K2NiF4-type Ba2O4Ru (I4/mmm, tetragonal) | DFT-r2SCAN | bulk modulus 120 GPa
Ca3N (calcium nitride) (P-3m1, trigonal) | DFT-PBEsol | bulk modulus 32 GPa
Rb3Te (rubidium telluride) (Pnma, orthorhombic) | DFT-r2SCAN | bulk modulus 6 GPa
B18KN21 (Pm, monoclinic) | r2SCAN+rVV10 | bulk modulus 115 GPa
TiSiAs (P4/nmm) | DFT-PBEsol | bulk modulus 139 GPa
3C-germanium carbide | DFT-r2SCAN | bulk modulus 190 GPa
Be3S2Te (Cmc2_1, orthorhombic) | r2SCAN+rVV10 | bulk modulus 83 GPa
InO8SbSn2 (C2/c, monoclinic) | DFT-r2SCAN | bulk modulus 189 GPa
ScCm7Mo6O30 (R-3, rhombohedral) | r2SCAN+U | bulk modulus 99 GPa
Sc2IrAl intermetallic (Fm-3m, cubic) | DFT-r2SCAN | bulk modulus 127 GPa
GeSnTe2 (Pmc2_1, orthorhombic) | DFT-r2SCAN | bulk modulus 19 GPa
CaCuAl4As2 (calcium copper aluminum arsenide) (R-3m, rhombohedral) | DFT-r2SCAN | bulk modulus 68 GPa
W (Im-3m) | DFT-r2SCAN | bulk modulus 321 GPa; vs measured: bulk modulus = 324 GPa
B2Sc2Se (P-6m2, hexagonal) | DFT-r2SCAN | bulk modulus 141 GPa
CuRuSe4 (P21/c) | DFT-r2SCAN | bulk modulus 102 GPa
In3Ir4Sb3Te6 (R3, rhombohedral) | DFT-r2SCAN | bulk modulus 90 GPa
As4CdGe2Mg (I-4, tetragonal) | r2SCAN+rVV10 | bulk modulus 63 GPa
KTl2La3Se6 (potassium thallium lanthanum selenide) (P-3m1, trigonal) | DFT-r2SCAN | bulk modulus 37 GPa
CsInO2 (cesium indium oxide) (Pbca, orthorhombic) | r2SCAN+rVV10 | bulk modulus 50 GPa
TaVN2 (P-6m2) | DFT-r2SCAN | bulk modulus 347 GPa
AgCu2O12Sr2V3 (C2/c, monoclinic) | r2SCAN+U | bulk modulus 79 GPa
BaRu4B4 (barium ruthenium boride) (P4_2/n, tetragonal) | DFT-r2SCAN | bulk modulus 209 GPa
Sc2GaSi (scandium gallium silicide) (Amm2, orthorhombic) | DFT-r2SCAN | bulk modulus 95 GPa
ThSiO4 (thorium silicate) (P2_1/c, monoclinic) | DFT-r2SCAN | bulk modulus 164 GPa
CuK2S2Se2V (P-1, triclinic) | DFT-r2SCAN | bulk modulus 22 GPa
AsSSc (P4/nmm, tetragonal) | DFT-r2SCAN | bulk modulus 80 GPa
TiMnCo4Ge2 (titanium manganese cobalt germanide) (I4_1/amd, tetragonal) | DFT-r2SCAN | bulk modulus 203 GPa
LaS12Sr8Te4Y7 (R3m, rhombohedral) | DFT-PBEsol | bulk modulus 67 GPa
Na2BeF4 (sodium tetrafluoroberyllate) (Ama2, orthorhombic) | DFT-r2SCAN | bulk modulus 44 GPa
Na4Li8Sn3Sb (P63mc) | DFT-r2SCAN | bulk modulus 25 GPa
half-Heusler CuMgSn | DFT-PBEsol | bulk modulus 73 GPa
Sc3ZrN4 (scandium zirconium nitride) (Cmmm, orthorhombic) | DFT-r2SCAN | bulk modulus 226 GPa